## hexagonal Ir2Sc12SeTe3 [P-6, #174]
BEEF-vdW results
enthalpy of formation: -0.81 eV atom⁻¹

## ullmannite-type IrSSb
vdW-DF-cx results
remark: doubtful: it includes the strain energy of another functional's geometry
enthalpy of formation: -0.56 eV atom⁻¹

## hexagonal Au2InSr [P6_3/mmc, #194]
r2SCAN+SOC results
remark: doubtful: it includes the strain energy of another functional's geometry
enthalpy of formation: -0.64 eV atom⁻¹

## HfZrSi2Se8 [I-4]
HSE06 hybrid DFT results
enthalpy of formation: -0.77 eV atom⁻¹

## monoclinic S6TaW2 [Cm, #8], 2D form, 1 layer
PET-OMAD-S (machine-learned potential) results
remark: doubtful: it includes the strain energy of another functional's geometry
enthalpy of formation: -0.98 eV atom⁻¹

## Fe4NiPt3 [I4/mmm]
MACE-MPA-0 (machine-learned potential) results
enthalpy of formation: -0.18 eV atom⁻¹

## trigonal Co8MoNb3 [P3m1, #156]
DFT (PBEsol) results
enthalpy of formation: -0.15 eV atom⁻¹

## monoclinic trivanadium tetrasulfide [C2/m, #12]
DFT-LDA results
remark: doubtful: it includes the strain energy of another functional's geometry
enthalpy of formation: -1.17 eV atom⁻¹